r2SCAN predicts that Co2Pt3 [I4/mmm] has an elongation of the equilibrium shape of 1, a flatness of the equilibrium shape of 1.22, a mean surface energy of the equilibrium shape of 1.84 J/m², a formation energy of a 5 nm particle of 0.061 eV per atom and a sphericity of the equilibrium shape of 0.92.

r2SCAN predicts that tetragonal Bi2 Cu1 O4 [P4/ncc] has an elongation of the equilibrium shape of 1, a flatness of the equilibrium shape of 1.37, a mean surface energy of the equilibrium shape of 0.601 J/m² and a formation energy of a 5 nm particle of -1.087 eV per atom.

r2SCAN predicts that orthorhombic La2 Ni2 Si1 [Immm] has an elongation of the equilibrium shape of 1.07, a flatness of the equilibrium shape of 1.21, a share of the equilibrium shape on its main form of face of 25 %, a mean surface energy of the equilibrium shape of 0.99 J/m², a formation energy of a 5 nm particle of -0.377 eV per atom and a sphericity of the equilibrium shape of 0.95.

r2SCAN predicts that hexagonal P1 Ti2 [P-62m] has an elongation of the equilibrium shape of 1, a flatness of the equilibrium shape of 1, a mean surface energy of the equilibrium shape of 1.93 J/m², a formation energy of a 5 nm particle of -0.930 eV per atom and a sphericity of the equilibrium shape of 0.95.

r2SCAN predicts that orthorhombic Hf1 N1 Zr2 [Cmc21] has an elongation of the equilibrium shape of 1.03, a flatness of the equilibrium shape of 1.111, a share of the equilibrium shape on its main form of face of 35 %, a mean surface energy of the equilibrium shape of 2.04 J/m², a formation energy of a 5 nm particle of -0.741 eV per atom and a sphericity of the equilibrium shape of 0.95.

r2SCAN+rVV10 gives tetragonal Bi1 Ca1 Rb1 [P4/nmm] an elongation of the equilibrium shape of 1, a flatness of the equilibrium shape of 2.294, a share of the equilibrium shape on its main form of face of 53 %, a mean surface energy of the equilibrium shape of 0.35 J/m², a formation energy of a 5 nm particle of -0.749 eV per atom and a sphericity of the equilibrium shape of 0.82.

r2SCAN+rVV10 gives monoclinic Be1 Br5 Y4 [C2/m] an elongation of the equilibrium shape of 2.32, a flatness of the equilibrium shape of 1.273, a share of the equilibrium shape on its main form of face of 45 %, a mean surface energy of the equilibrium shape of 0.38 J/m², a formation energy of a 5 nm particle of -1.385 eV per atom and a sphericity of the equilibrium shape of 0.77.

r2SCAN predicts that rhombohedral S1 Tb2 Te1 [R3m] has an elongation of the equilibrium shape of 1.01, a flatness of the equilibrium shape of 1, a share of the equilibrium shape on its main form of face of 58 %, a mean surface energy of the equilibrium shape of 0.84 J/m², a formation energy of a 5 nm particle of -1.787 eV per atom and a sphericity of the equilibrium shape of 0.91.

r2SCAN predicts that hexagonal Al1 N3 Y4 [P63/mmc] has an elongation of the equilibrium shape of 1.09, a flatness of the equilibrium shape of 1, a mean surface energy of the equilibrium shape of 1.48 J/m², a formation energy of a 5 nm particle of -1.311 eV per atom, a sphericity of the equilibrium shape of 0.95 and a share of the equilibrium shape on {0001} of 5.4 %.

r2SCAN+rVV10 predicts that yavapaiite-type BaGe(PO4)2 [C2/m] has an elongation of the equilibrium shape of 1.08, a flatness of the equilibrium shape of 1.227, a share of the equilibrium shape on its main form of face of 53 %, a mean surface energy of the equilibrium shape of 0.93 J/m², a formation energy of a 5 nm particle of -2.514 eV per atom and a sphericity of the equilibrium shape of 0.89.

r2SCAN gives Sc2TiN3 [I4/mmm] an elongation of the equilibrium shape of 1, a flatness of the equilibrium shape of 1.023, a mean surface energy of the equilibrium shape of 1.31 J/m², a formation energy of a 5 nm particle of -1.953 eV per atom and a sphericity of the equilibrium shape of 0.81.

r2SCAN gives YIn(BO3)2 [R-3] an elongation of the equilibrium shape of 1, a flatness of the equilibrium shape of 1.22, a share of the equilibrium shape on its main form of face of 65 %, a mean surface energy of the equilibrium shape of 0.99 J/m², a formation energy of a 5 nm particle of -2.725 eV per atom and a sphericity of the equilibrium shape of 0.901.

r2SCAN+rVV10 predicts that monoclinic C1 N2 Na2 [C2/m] has an elongation of the equilibrium shape of 1.2, a flatness of the equilibrium shape of 1.021, a share of the equilibrium shape on its main form of face of 31 %, a mean surface energy of the equilibrium shape of 0.48 J/m², a formation energy of a 5 nm particle of -0.553 eV per atom and a sphericity of the equilibrium shape of 0.84.

r2SCAN+rVV10 predicts that tetragonal Ag2 Y1 [I4/mmm] has an elongation of the equilibrium shape of 1.14, a flatness of the equilibrium shape of 1, a share of the equilibrium shape on its main form of face of 25 %, a mean surface energy of the equilibrium shape of 1.40 J/m², a formation energy of a 5 nm particle of -0.081 eV per atom and a sphericity of the equilibrium shape of 0.95.

r2SCAN gives NaCrO(AsO4) [C2/c] an elongation of the equilibrium shape of 1.13, a flatness of the equilibrium shape of 1.302, a share of the equilibrium shape on its main form of face of 29 %, a mean surface energy of the equilibrium shape of 0.77 J/m², a formation energy of a 5 nm particle of -1.792 eV per atom and a sphericity of the equilibrium shape of 0.90.

r2SCAN gives hexagonal In3 Ir2 Sc3 [P-62m] an elongation of the equilibrium shape of 1, a flatness of the equilibrium shape of 1.05, a share of the equilibrium shape on its main form of face of 54 %, a mean surface energy of the equilibrium shape of 1.28 J/m², a formation energy of a 5 nm particle of -0.555 eV per atom and a sphericity of the equilibrium shape of 0.95.

r2SCAN gives tetragonal Co4 Ir1 [I4/m] an elongation of the equilibrium shape of 1, a flatness of the equilibrium shape of 1, a mean surface energy of the equilibrium shape of 2.345 J/m², a formation energy of a 5 nm particle of 0.242 eV per atom and a sphericity of the equilibrium shape of 0.95.

r2SCAN gives NASICON-type CsHf2(PO4)3 an elongation of the equilibrium shape of 1.16, a flatness of the equilibrium shape of 1, a share of the equilibrium shape on its main form of face of 88 %, a mean surface energy of the equilibrium shape of 0.84 J/m², a formation energy of a 5 nm particle of -2.888 eV per atom and a sphericity of the equilibrium shape of 0.84.

r2SCAN+rVV10 gives defect chalcopyrite CdIn2Te4 [I-4] an elongation of the equilibrium shape of 1.07, a flatness of the equilibrium shape of 1, a share of the equilibrium shape on its main form of face of 45 %, a mean surface energy of the equilibrium shape of 0.49 J/m², a formation energy of a 5 nm particle of -0.338 eV per atom and a sphericity of the equilibrium shape of 0.95.

r2SCAN gives hexagonal Ag1 Dy1 Si1 [P-62m] an elongation of the equilibrium shape of 1, a flatness of the equilibrium shape of 1.037, a mean surface energy of the equilibrium shape of 1.37 J/m², a formation energy of a 5 nm particle of -0.435 eV per atom and a sphericity of the equilibrium shape of 0.95.

r2SCAN+rVV10 predicts that hexagonal Ca1 Ni4 Zn1 [P-6m2] has an elongation of the equilibrium shape of 1.14, a flatness of the equilibrium shape of 1, a share of the equilibrium shape on its main form of face of 29 %, a mean surface energy of the equilibrium shape of 1.852 J/m², a formation energy of a 5 nm particle of 0.042 eV per atom and a sphericity of the equilibrium shape of 0.97.

r2SCAN predicts that tetragonal La1 Li1 N1 [P4/nmm] has an elongation of the equilibrium shape of 1, a flatness of the equilibrium shape of 1.069, a share of the equilibrium shape on its main form of face of 31 %, a mean surface energy of the equilibrium shape of 0.57 J/m², a formation energy of a 5 nm particle of -0.927 eV per atom and a sphericity of the equilibrium shape of 0.89.

r2SCAN predicts that orthorhombic Ir1 La3 O7 [Cmcm] has an elongation of the equilibrium shape of 1.05, a flatness of the equilibrium shape of 1.064, a share of the equilibrium shape on its main form of face of 36 %, a mean surface energy of the equilibrium shape of 1.03 J/m², a formation energy of a 5 nm particle of -2.738 eV per atom and a sphericity of the equilibrium shape of 0.92.

r2SCAN gives monoclinic Pt3 Ta1 [P21/m] an elongation of the equilibrium shape of 1.03, a flatness of the equilibrium shape of 1.08, a share of the equilibrium shape on its main form of face of 21.3 %, a mean surface energy of the equilibrium shape of 2.18 J/m² and a formation energy of a 5 nm particle of -0.495 eV per atom.